Simulation summary

Formula  Space group  Theory  Remark  net magnetic moment μ [μB/atom]  measured
TlCaF3  R3m  HSE06  -  0.00  -
Li₂BaCr₂O₈  R-3, No. 148  r²SCAN  -  0.00  -
LiMn₃Te₄  R-3m, No. 166  r²SCAN  -  0.52  -
LiNdO2  P3m1  r²SCAN  4f moments left out  0.00  -
KLi₃PbO₄  P-1, No. 2  GGA-PBE  -  0.00  -
Li3Hf3N5  R3m  r²SCAN  -  0.00  -
HgAu₂Se₂  Cmce, No. 64  r²SCAN+rVV10  -  0.00  -
KSrBi  Pnma, No. 62  r²SCAN+rVV10  -  0.00  -
caesium cadmium bromide (CsCdBr₃)  I4/mcm, No. 140  r²SCAN  -  0.00  -
CoPd  I4₁/amd, No. 141  r²SCAN  -  1.17  CoPd (phase not stated): saturation moment per atom = 1.16 μB
TaReSi  Ima2, No. 46  GGA-PBE  -  0.00  -
UO2Cl2  Pnma  r²SCAN+rVV10  -  0.00  -
Ta₃Os₄IrB₂  P4/mbm, No. 127  GGA-PBE  -  0.00  -
AgAl₂Cl₇  P2/c, No. 13  r²SCAN+rVV10  -  0.00  -
KGdBe2Ge2  P-3m1  r²SCAN  -  1.19  -
Ti₄MoAl₄  P4/mmm, No. 123  r²SCAN  -  0.00  -